First-principles data

Calculations on Mo diffusion along the coincidence interface of Ir(111) with Ti-terminated TiN(111) (matched at 16:13 surface cells, rotated by 13.9°, TiN strained by 0.8% and 0.8%) with r2SCAN (remark: this method missed its lab check; an idealized interface; metastable, as the host can rebuild around the defect) yield a migration barrier of the Mo_Ir–V_Ir complex in the [-101] direction of 2.91 eV and a migration barrier of the Mo_Ir–V_Ir complex in the [1-21] direction of 2.91 eV.